Calculated properties

In3 Ir1 Rh2(0 1 0) (No. 65) (slab thickness = 6.6 Å) was studied in r2SCAN+SOC, where its computed Eg equals 0.00 eV.

La2 Pd1 Rh2 (No. 71) was studied in DFT (r2SCAN), where its computed Eg equals 0.00 eV.